Simulation summary

GGA-PBE predicts that trigonal CoAgAl [#156] has a magnetic moment per atom of 0.4 μ_B/atom. GGA-PBEsol predicts that the (010) surface of CoNiB [Ima2] (7.4 Å film) has a magnetic moment per atom of 0.2 μ_B/atom. GGA-PBE gives tetragonal Li4MnVCo2P4 [#121] a magnetic moment per atom of 0.2 μ_B/atom. GGA-PBE gives the tetragonal Fe2CoPd(110) surface [#123] (5.8 Å film) a magnetic moment per atom of 2.0 μ_B/atom. DFT-LDA gives the tetragonal CaMn2Ge2(100) surface [#139] (5.9 Å film) a magnetic moment per atom of 1.1 μ_B/atom. vdW-DF-C09 gives a slab cut parallel to the (110) plane of VPtSi (about 8 Å thick (on the ordered crystal's own axes), with Zr for the outermost Si) a magnetic moment per atom of 0.3 μ_B/atom. RPBE gives the (010) surface of CoFe [Cmmm] (16.0 Å film) a magnetic moment per atom of 2.2 μ_B/atom. LDA (VWN)+U predicts that a sheet of PbMnCl2I2 [P2/m] (2 layers) has a magnetic moment per atom of 0.8 μ_B/atom. WC predicts that the (100) surface of Co2NiCu [I4/mmm] (6.9 Å film) has a magnetic moment per atom of 1.0 μ_B/atom. GGA-PBEsol predicts that the fcc cobalt(111) surface (4.0 Å film) has a magnetic moment per atom of 1.7 μ_B/atom. r2SCAN+D3(BJ)-ATM gives the orthorhombic CsCuCl2Br(100) surface [#63] (14.5 Å film) a magnetic moment per atom of 0.2 μ_B/atom. GGA-PBEsol predicts that monoclinic TiW2VO8 [#8] has a magnetic moment per atom of 0.1 μ_B/atom. GGA-PBE gives the orthorhombic WFeCo2P2(100) surface [#31] (7.2 Å film) a magnetic moment per atom of 0.3 μ_B/atom. GGA-PBE gives hexagonal RhCu [#187] (remark: doubtful) a magnetic moment per atom of 0.3 μ_B/atom. GGA-PBE gives a slab cut parallel to the (101) plane of CaCo2As2 (about 11 Å thick (on the ordered crystal's own axes), with P for the outermost As) a magnetic moment per atom of 0.1 μ_B/atom. GGA-PBE gives cubic BaCaRu2O6 [#225] a magnetic moment per atom of 0.4 μ_B/atom. HSE06 hybrid DFT predicts that an atomically thin sheet of MgFeClI2Br has a magnetic moment per atom of 0.7 μ_B/atom. GGA-PBEsol predicts that the (001) surface of bcc Fe [Im-3m] (8.5 Å film) has a magnetic moment per atom of 2.6 μ_B/atom. DFT-LDA predicts that the Cu2Sb-type manganese aluminum germanide(100) surface [#129] (3.9 Å film) has a magnetic moment per atom of 1.1 μ_B/atom. GGA-PBE predicts that a slab cut parallel to the (100) plane of CoPt2Ni3 (about 13 Å thick (on the ordered crystal's own axes), with Al for the outermost Pt) has a magnetic moment per atom of 0.6 μ_B/atom. DFT-LDA predicts that a slab cut parallel to the (110) plane of Rh (rhodium) (about 8 Å thick, with Fe for the outermost Rh) has a magnetic moment per atom of 1.2 μ_B/atom. GGA-PBEsol predicts that MnVSi2 [P21] has a magnetic moment per atom of 0.2 μ_B/atom. DFT-LDA predicts that CuNi3I8 [C2/m] has a magnetic moment per atom of 0.4 μ_B/atom. DFT-LDA gives rhombohedral Fe2O3 (ferric oxide) [#167] a magnetic moment per atom of 0.4 μ_B/atom. As measured, it has a saturation moment per atom of 0.002 μB (α (hematite), in a saturating field, along perpendicular to [111], weak ferromagnetic moment of canted antiferromagnet). GGA-PBE predicts that the orthorhombic FeCoB(010) surface [#46] (7.5 Å film) has a magnetic moment per atom of 1.1 μ_B/atom. GGA-PBE gives the trigonal Fe3Co2Ni(11-20) surface [#164] (4.0 Å film) a magnetic moment per atom of 2.2 μ_B/atom. HSEsol gives orthorhombic AsVO4 [#63] a magnetic moment per atom of 0.3 μ_B/atom. GGA-PBE gives the (110) surface of Mn2AuAl [Pmmm] (4.5 Å film) a magnetic moment per atom of 1.8 μ_B/atom. DFT-LDA predicts that the tetragonal IrCoCdSi(110) surface [#99] (8.0 Å film) has a magnetic moment per atom of 0.1 μ_B/atom. rVV10 gives a slab cut parallel to the (111) plane of Cr (chromium) (about 11 Å thick, with Co for the outermost Cr) a magnetic moment per atom of 0.2 μ_B/atom. GGA-PBE predicts that HfVSe4 [P21/c] has a magnetic moment per atom of 0.2 μ_B/atom. GGA-PBEsol predicts that the monoclinic CoPt(001) surface [#10] (6.5 Å film) has a magnetic moment per atom of 1.1 μ_B/atom.